Simulation summary

1. rhombohedral NaZr2AsTe2 (R-3m): anisotropic Eliashberg theory in PBEsol critical temperature within the anisotropic Migdal–Eliashberg formalism 0.6 K